Crystal	Space group	System	Functional	Remark	Result
a C dangling bond (backed by three Si) near the interface of Al2O3 on 4H-SiC(0001)	-	1.0 Å into the 4H-SiC from interface 2, the C face, (000-1), of 4H-SiC against Al2O3, total charge 0, reaction: C• + H2 → C-H + H	LC-ωPBE	one path at one site in one model; the dangling bond's spin starts on another atom; an end point may not be fully relaxed; the same calculation in HSE06 missed its lab check	reaction energy from separated reactants to separated products 0.21 eV
diamond(100)-(2×1), with one H on each dimer atom	-	etch step (*C)2(*CH)CH + HCl(g) → (*C)2CHCl + *CH2 (HCl breaking the C-C dimer bond), 1.01 nm² cell	r²SCAN+rVV10	-	change in the cell's outward dipole (with the products adsorbed, from the surface before the step) -0.25 e Å
amorphous In-Ga oxide (In:Ga = 1:1)	-	36 Ga atoms, defect-free, quenched sample 8	r²SCAN with semicore states	such values missed their lab check; a learned potential made the glass	mean size of the quadrupole coupling C_Q of ⁷¹Ga (over all) 18.6 MHz; mean size of the quadrupole coupling C_Q of ⁷¹Ga (over the 20 bonded to 4 O) 18.7 MHz; mean size of the quadrupole coupling C_Q of ⁷¹Ga (over the 16 bonded to 5 O) 18.5 MHz
V_O defect in the interface region of a-La2O3 on a-HfO2	-	a-HfO2 side, 5.4 Å from interface 1, site with 3 Hf nearest neighbors	DFT-HSE06	one site in one model; a metastable level; the glass itself may hold the carrier; not converged with the cell's size; a lower structure may be missing; this method missed its lab check	transition level above valence band of amorphous La2O3 (+2/+1) 4.15 eV; transition level below conduction band of amorphous La2O3 (+2/+1) 0.57 eV; transition level above valence band of amorphous HfO2 (+2/+1) 4.83 eV; transition level below conduction band of amorphous HfO2 (+2/+1) 0.73 eV
B4C	Cm	interstitial Au, with the pure elements as reservoirs	r²SCAN with HSE06 band edges	a lower state may be missing; not checked against measurements	formation energy with Fermi level in mid gap 8.69 eV; most stable charge with Fermi level in mid gap 1 e
the reaction Rh(C2H4)2(Cp)* + O* → Rh(C2H4)2* + cyclo[CH(O)CHCHCHCH]* on Rh(100)	-	-	RPBE//rev-vdW-DF2	this method puts whole depositions too far uphill; an adsorbate's ring lies on the surface, and has nearly left its metal	reaction energy (each species adsorbed separately) -0.73 eV
entrance-channel complex of the gas-phase NbCl5 + PH3 → Nb(PH2)Cl4 + HCl protolysis	-	S = 0	r²SCAN-D4//ωB97X-D3(BJ)	not checked against measurements	enthalpy at 298 K relative to the separated reactants -52.7 kJ/mol
amorphous In-Ga-Zn-O (In:Ga:Zn = 2:3:1)	-	O atom (of a hydroxyl; neighbours Ga at 2.00 Å (which has 4 O), In at 2.28 Å (5 O), Zn at 2.37 Å (5 O); H at 0.974 Å; 0.97 Å from the defect) at interstitial H (charge +1; as a hydroxyl; nearest metals Ga at 2.4 Å, Zn at 2.8 Å, In at 2.8 Å, In at 3.4 Å and In at 3.5 Å), broadening of 1 eV, energy axis shifted so the ZnO peak matches experiment	LAK with a full core hole on r²SCAN geometries	such values missed their lab check; a learned potential made the glass	onset of the O K-edge absorption (where the cross-section reaches 0.25 Mb) 533.59 eV; centroid of the O K-edge absorption (over 528 to 548 eV) 538.99 eV; peak energy of the O K-edge absorption (the only peak) 535.7 eV
ClF3 on bare C-type (bixbyite) Y2O3(111)	-	coverage 0.52 per nm², reacted: split into F2Cl (on Y) and F (on Y), 1 Cl-F bond opened	r²SCAN+rVV10	not checked against measurements; the gap nearly closes, so it's sensitive to the cell and method	reactive adsorption energy from the gas (negative if exothermic) -4.78 eV
sapphire (Al2O3)	-	rhenium replacing aluminum (ReAl), global-minimum configuration found for each charge state	DFT-HSE06	the supercell may bias an open shell's anisotropy; not checked against measurements	lowest principal value of the elastic dipole (positive if it expands the crystal) (charge +1, Fermi level at the valence band top) 10.4 eV; middle principal value of the elastic dipole (positive if it expands the crystal) (charge +1, Fermi level at the valence band top) 10.4 eV; highest principal value of the elastic dipole (positive if it expands the crystal) (charge +1, Fermi level at the valence band top) 17.3 eV
cristobalite-like GeSe2	I-42d	I on Se's site	DFT-HSE06	-	distance from the I atom to its nearest neighbour, Ge (charge +1) 2.67 Å; displacement of the I atom from the lattice site (charge +1) 0.05 Å; distance from the I atom to its nearest neighbour, Ge (charge -1) 2.50 Å; displacement of the I atom from the lattice site (charge -1) 0.16 Å
WO3	P21/c	Pt on W's site	r²SCAN with HSE06 band edges	spin-orbit coupling matters here, and is left out; less sure for a partly filled d or f shell; the host's gap is unsure	transition level above valence band (-1/-2) 1.58 eV; transition level below conduction band (-1/-2) 1.53 eV
Al8Mo3	C2/m	interstitial C next to a vacancy of Al, vacancy on the 4i Al site whose nearest neighbor is Mo at 2.55 Å, cell with β = 101°	PBEsol + defect scattering theory	not checked against measurements; only the initial slope, as a whole at.% may add far less; may not be converged with the cell's size	residual resistivity in the dilute limit (averaged over directions) 1750 μΩ cm per at.%
a-SiO2 with a free-OH surface coverage of 1.4 groups/nm²	-	etch step (*O)Si(OH)3 + H2O(g) + H2O(g) → *OH + H2O(g) + Si(OH)4(g) (H2O breaking the last Si-O back bond, with a second H2O as the proton's relay; once the site has reacted with 2 H2O), Si site, reactant r(Si-O) = 1.62, 1.63, 1.63, 1.64 Å, rupture of the 1.64 Å bond, A_cell = 1.45 nm²	r²SCAN+rVV10	one patch of a glass that a learned potential made; one site of one small amorphous model; the surface is metastable, as it has a lower form	length of the new O-H bond in the product 0.96 Å
Sn on Ga's site with added H near the interface of amorphous SiO2 on β-Ga2O3(-201)	-	β-Ga2O3, d = 2.6 Å from interface 1	HISS	one site in one model; a metastable level in HSE06; its depth differs with its charge; the same calculation in HSE06 missed its lab check	transition level above valence band of β-Ga2O3 (+2/+1) 4.38 eV
rutile GeO2	P42/mnm	nitrogen–nitrogen complex (NO–NO), charge +2, C1 symmetry, atom: one of the defect's two N, with 1 N and 2 Ge as neighbours	DFT-r2SCAN	-	on-site force constant (stiffest axis, with all other atoms held) 75.8 eV/Å²; on-site force constant (middle axis, with all other atoms held) 25.6 eV/Å²; on-site force constant (softest axis, with all other atoms held) 11.3 eV/Å²
gaseous SiFClBrI	-	name: bromochlorofluoroiodosilane	G0W0@ωB97X-D3(BJ)//ωB97X-D3(BJ)	not checked against measurements	binding energy of occupied level 10 (counted from the highest, with levels of like energy grouped) 22.0 eV; binding energy of occupied level 11 (counted from the highest, with levels of like energy grouped) 25.0 eV; binding energy of occupied level 12 (counted from the highest, with levels of like energy grouped) 26.3 eV; binding energy of occupied level 13 (counted from the highest, with levels of like energy grouped) 38.0 eV
pristine AlN(10-10)	-	ordered monolayer of the alcohol C10H5F17O (R-OH → RO* + H*, R = 1H,1H,2H,2H-perfluorodecyl, H* on a surface anion)	r²SCAN+rVV10 on rev-vdW-DF2 geometries	not checked against measurements; a small difference, which magnifies errors	reaction energy per added molecule (on going from 2.16 to 2.59 per nm², negative if favourable) -3.8 eV; reaction energy per added molecule (on going from 2.59 to 3.24 per nm², negative if favourable) -3.6 eV
cubic ZnSe	-	silver replacing zinc (AgZn), spin-polarized, total moment 1 μB at charge state 0 and 0 μB at charge state -1	DFT-HSE06	from an extrapolated curve; such barriers missed their lab check, and real ones can be far lower	classical capture barrier from the configuration-coordinate curves (hole capture at charge -1) 0.12 eV
vacuum-separated HfO2 (100) slab containing 6 cation planes and constructed from the antipolar orthorhombic structure (space group Pbca)	-	orientation given for a 10.0 × 5.2 × 5.0 Å bulk cell, excess oxygen bound as peroxide, 1 O per 26 Å² cell on each surface	HSE06 on r²SCAN+rVV10 geometries	not checked against measurements; the bare film is only metastable	energy change from the bare film (per O added as a peroxide, taking up O2, negative if favorable) 0.242 eV; change in ionisation energy from the bare film (from the bulk band edge, mean of both faces) -0.02 eV
Ru2Al3	I4/mmm	Rh on Al's site, the lowest of the inequivalent sites, rich limits set by the pure elements or spontaneous vacancies, ignoring other compounds	optB86b-vdW on r²SCAN geometries	not checked against measurements	solution energy (Ru-rich, Rh from bulk Rh) 0.60 eV; solution energy (Al-rich, Rh from bulk Rh) 1.72 eV
amorphous Ga-Zn-O with Ga:Zn = 1:2	-	O atom (bonded to 1 Ga and 3 Zn; 3.30 Å from the defect) at an O vacancy holding one H (charge +1; as H on metal; the missing O was bonded to 1 Ga and 2 Zn; nearest metals Ga at 1.7 Å, Zn at 1.9 Å, Zn at 3.3 Å, Zn at 3.3 Å and Ga at 3.3 Å)	LAK on r²SCAN geometries	such values missed their lab check; a learned potential made the glass	quadrupole coupling C_Q of ¹⁷O -1.52 MHz
C1 Mo2	Pbcn	titanium replacing molybdenum (TiMo)	DFT-r2SCAN	-	Bader charge of Ti 1.48 e; magnetic moment of Ti 0 μB; relaxation volume 0.0 Å³; shortest Ti-C distance 2.10 Å
isolated Nb adatom on W(100)	-	-	r²SCAN+rVV10	the slab's magnetism may be an artefact	distance to the nearest W atom (at the easiest hop's saddle) 2.35 Å; height above the clean surface's outermost atom (at the easiest hop's saddle) 1.19 Å; Bader charge (at the easiest hop's saddle) 0.38 e; magnitude of its Hirshfeld spin moment (at the easiest hop's saddle) 0.06 μB
Ni3Si	Pm-3m	Bi migration by the vacancy mechanism, starting from Bi on Ni's site and a vacancy of Ni, whose lowest pair has Bi moved to Si's site, rich limits set by the pure elements or spontaneous vacancies, ignoring other compounds	optB86b-vdW on r²SCAN geometries	the same calculation in r2SCAN missed its lab check; an upper bound; diffusion in real samples may be far faster	activation energy of diffusion with equilibrium vacancies (Ni-rich) 2.07 eV; activation energy of diffusion with equilibrium vacancies (Si-rich) 1.46 eV
initially bare MgO(100) surface with O replaced by 2 F (5.7 per nm²)	-	recoil ejection of Mg from the surface, out-of-plane outward kick to Mg, recoil energy 13.44 eV, surface bonds 1 Mg-O and 4 Mg-F, 0.16 Å below the highest atom, 1.41 nm² cell, T 0 K, one MD run	r²SCAN molecular dynamics	-	magnetic moment within the Mg's atomic spheres (at 53.37 fs) 0.20 μB; magnetic moment within the Mg's atomic spheres (at 68.48 fs) 0.16 μB; magnetic moment within the Mg's atomic spheres (at 82.92 fs) 0.12 μB
alpha-Ga2O3	R-3c	lanthanum replacing gallium (LaGa), neutral charge state, relaxed off-site La configuration	HSE06 (partly with r²SCAN force constants) + T-matrix	not checked against measurements; the change in the bonds probably reaches beyond the atoms calculated	lowest resonant phonon-scattering frequency (sharp or broad, from the scattering phase shifts) 2.7 THz
wet-etch step in which aqueous HF2⁻ breaks the W-O bond of the WO3 cluster model WO2(OH)-OWO2OH	-	1 further explicit water, [etchant] = 1 M, path with the metal binding the incoming group first	B3LYP-D4/C-PCM	this method missed its lab check; the metal has fewer neighbors than in many solids, so may react far more easily than its film; the metal may hold too few waters; with so few waters the barrier may be far off; ωB97M-V's barriers on metals are below measured ones; forms with a further bridge, which can be much lower, were left out	Gibbs energy rise at 25 °C (between the two points that set ωB97M-V's barrier) 25.9 kJ/mol
Mg at the coincidence boundary between Ru (0001) and trigonal α-quartz SiO2 (0001) terminated by O	-	areal solute density 1/0.82 nm⁻², commensurate 13:4 surface cells, θ = 13.9°, ε(SiO2) = -0.9%, -0.9%	RPBE	not checked against measurements; an idealized interface, with no sites tried inside the SiO2; a lower, rearranged form isn't counted	segregation energy from a substitutional site in bulk Ru (negative if bound) (most stable site) -3.13 eV
zircon-type ZrSiO4	-	lanthanum–vacancy complex (LaZr–VO), charge +1, atom: Zr with 7 O at 2.05 to 2.41 Å, 2.5 Å from the defect	HSE06 ΔSCF on r²SCAN geometries	such values missed their lab check, which had only other elements	core-level Zr 3d binding-energy shift (relative to the perfect crystal) 0.51 eV
Ge(OH)3-OGe(OH)3 + H2O in water, first intermediate of Ge-O bond hydrolysis (cluster model of GeO2)	-	6 further explicit waters, in pure water, associative path; at this point: adduct	ωB97M-V/SMD//B3LYP-D4	-	Ge-O Wiberg bond order (bond to the leaving group) 0.68; intrinsic atomic orbital charge on the central Ge 1.73 e; intrinsic atomic orbital charge on the leaving O -0.92 e
cubic GaSb	-	cobalt replacing gallium (CoGa), charge state -1, 3 unpaired electrons	DFT-r2SCAN	-	distance from Co to Sb (the 4 nearest Sb) 2.55 Å; stretching force constant between Co and Sb (the 4 nearest Sb) 5.2 eV/Å²